RPBE-D3(0) on r²SCAN+rVV10 geometries gives a single B atom on suspended monolayer h-BN with a tetravacancy formed by removing one N and its three nearest neighbours, its 6 edge atoms substituted by O (remark: r2SCAN+rVV10 missed the one such barrier measured; the top is that of leaving the landing site, not of the opening itself; changing places with one of the sheet's atoms may be far easier; partly strain, at r2SCAN+rVV10's lattice constant) a ΔE‡ for passage through the sheet (from the landing site) of 2.43 eV, an E_TS for permeation (relative to the free atom) of -0.02 eV and an E_TS for crossing the sheet vs an adatom on the pristine sheet of 0.55 eV. r²SCAN+rVV10 gives one Re atom on free-standing monolayer 1H-WSe2 with a vacancy of one W and three of its Se neighbours (cut from the upper face) (remark: not checked against measurements; the atom falls into the opening, which then holds it; a hop in from further out wasn't calculated; leaving the opening costs more) a ΔE‡ for downward passage through the sheet, relative to the landing site on the upper face of 0.00 eV and an E_a for penetration of the sheet from below, from the landing site of 0.00 eV.